{"formula": "PdPtSi", "sg": "P4/nmm", "case": "(1+1) SL", "xc": "PET-OMat-S (machine-learned potential)", "cell volume per atom [Å3/atom]": 16}
{"formula": "Cd2OTe", "sg": "I-42d", "xc": "TPSS", "remark": "doubtful: it includes the strain energy of another functional's geometry", "ΔEf [eV per atom]": -0.6}
{"formula": "HfRuSi", "sg": "P-6m2", "xc": "PBEsol+DMFT", "maximum dynamically screened moment of a d shell in the paramagnetic state [Bohr magnetons]": 0.075, "largest instantaneous d-electron local moment [Bohr magnetons]": 1.460, "ratio of the quasiparticle effective mass to the band mass": 1.056}
{"formula": "4Hb-TaS2", "sg": "P63/mmc", "xc": "HSE06+D3(BJ)", "ΔEf [eV per atom]": -1.3, "experimental value": "TaS2 (phase not stated): formation enthalpy = -354 kJ/mol (298.15 K)"}